Calculated properties

LaAg$_2$ (Imma, No. 74), (011) face, terminated by LaAg over Ag by r2SCAN → work function φ 2.98 eV
Sc$_4$MgPd$_5$ (P4/mmm, No. 123), (100) face, terminated by 5 Pd over Sc$_4$Mg by r2SCAN → work function φ 4.49 eV
Rh$_2$GeSb (Pmc2$_1$, No. 26), (011) face, terminated by Ge over Rh$_2$Ge by r2SCAN → work function φ 4.79 eV
Ca3Ag3Al (C2/m), (20-1) surface, ending in Ca over Ca and Ag by r2SCAN → work function φ 2.71 eV